At the r2SCAN meta-GGA level, Ti₃C₂N (Immm, No. 71) shows a clean-limit λL (r2SCAN, SOC-corrected where applicable) of 43 nm, a ξ_clean (r²SCAN, incl. spin-orbit coupling correction, if any) of 1265 nm, a product λ⟨ω²⟩ of EPC constant and mean square phonon frequency in r2SCAN, with any SOC correction of 1125 meV² and a r2SCAN logarithmically averaged phonon energy ħω_log, with the spin-orbit coupling correction if any of 45.8 meV.
According to HSE06 hybrid DFT, Ti4Ge3SiO16 (P-42m) (temperature: 300) has a HSE06 BTE lattice thermal conductivity κL in the best-conducting direction at 300 K of 17.53 W/mK, an average isotopically pure lattice thermal conductivity at 300 K (BTE, HSE06) of 16.96 W/mK, a Γ_4ph/Γ_total of heat-carrying modes (300 K, BTE, HSE06) of 3.3 %, a phonon mean free path at which the normalized cumulative κL reaches 0.5 (BTE with HSE06, T = 300 K) of 72.5 nm, a κph(300 K) along a from HSE06 Boltzmann transport calculations of 17.53 W/mK and a HSE06-BTE κl ∥ b at 300 K of 17.53 W/mK.
At the r2SCAN+U level, Cs₅NiO₂(O₂)₂ (P1̄, No. 2) shows a cell volume per atom of 24.9 Å3/atom.
According to an optimally tuned hybrid (PBE-based), TiSnO₄ (Cmm2, No. 35) has a tuned fraction of short-range exact exchange of 24.0 % and a WF spread Ω for the orbital used to tune the hybrid of 0.95 Å².
At the G0W0 from r2SCAN, with spin-orbit coupling where it matters, at 300 K level, ordered RaHf₀.₅Ti₀.₅O₃ (Fm3̄m, No. 225) shows a DOS mass of holes mdh from G0W0 quasiparticle bands of 2.45 m_e.
According to r2SCAN meta-GGA, TlAsS₂ (Cc, No. 9) has a shear modulus of 9 GPa and a Young's modulus of 22 GPa.
At the r2SCAN meta-GGA level, CsBa₂Pd₂Si₁₅ (R3, No. 146) shows a crystallographic density Dx of 4.06 g/cm3, an energy relative to the most stable decomposition products of 61 meV per atom, a cohesive energy per atom of 4.37 eV atom⁻¹ and a total DOS at the Fermi energy of 0.38 per eV per atom.
At the r2SCAN meta-GGA level, K₂CuVS₄ (Fddd, No. 70) shows a cell volume per atom of 24.9 Å3/atom.
At the r2SCAN meta-GGA level, Cs3AuBr (Ama2) shows a variation of reflectance R with polarisation at 633 nm of 2 points.
At the r2SCAN meta-GGA level, Al₄GeO₈ (P4̄m2, No. 115) shows a calculated min. direct gap of 4.58 eV.
At the r2SCAN meta-GGA level, HgGa₂SiSb₄ (I4̄2m, No. 121) shows a compression modulus of 52 GPa.
According to G0W0 from r2SCAN, NaInTe₂ (I4/mcm, No. 140) has a min. Eg^dir (G0W0, r2SCAN start) of 1.88 eV and a direct QP gap minus fundamental QP gap (G_0W_0 from r2SCAN) of 0.20 eV.
At the r2SCAN+U level, Ni₄VO₄(PO₄)F₂ (P2₁/c, No. 14) shows a crystallographic density Dx of 4.51 g/cm3 and an energy relative to the most stable decomposition products of 33 meV per atom.
According to r2SCAN meta-GGA, a (001)-oriented surface of Li₈Al₁₆Nb₅V₃N₃₂ (P1, No. 1) has a surface energy γ of 1.83 J/m^2.
At the r2SCAN meta-GGA level, Cs₈Pt (I4/m, No. 87) shows a cell volume per atom of 93.9 Å3/atom.
According to r2SCAN meta-GGA, a (0001)-oriented surface of Ni₂Be₂Si (P3m1, No. 156) (no spin) has a surface energy γ of 2.09 J/m^2.
At the r2SCAN meta-GGA level, a (0001)-oriented surface of BaNi₂Ge (P6₃/mmc, No. 194) (no spin) shows an electron work function of 1.95 eV.
At the Ziman's formula (on r2SCAN's electron-phonon coupling, with PBEsol's spin-orbit correction) level, ScHfAu₄ (C2/m, No. 12) (spin-orbit: if heavy) shows a phonon-limited TCR at 300 K (r2SCAN, including any SOC correction) of 0.346 % per K.
According to r2SCAN+rVV10, Ti2InO (P63/mmc) has a compression modulus of 154 GPa.
At the r2SCAN meta-GGA level, CaPd₄As₂ (P4₂/mnm, No. 136) shows a magnetization M of 0.00 μB per atom.
According to HSE06+D3, MgGe₄Te₂ (R3̄m, No. 166) has an E_f of -0.24 eV atom⁻¹.
At the r2SCAN meta-GGA level, ZnBe₂O₃ (Cmc2₁, No. 36) shows an E_f of -2.51 eV atom⁻¹.
According to r2SCAN+rVV10, LiBeP (F4̄3m, No. 216) has a shear modulus of 63 GPa and a Young's modulus of 150 GPa.
According to the Boltzmann equation for a metal (r2SCAN, scaled by Ziman's formula, with PBEsol's spin-orbit correction), Pd₂TeSe₂ (R3̄m, No. 166) (spin-orbit: if heavy) has a ρph(77 K) from Ziman's formula (r2SCAN, with any SOC correction) of 7.26 μΩ·cm.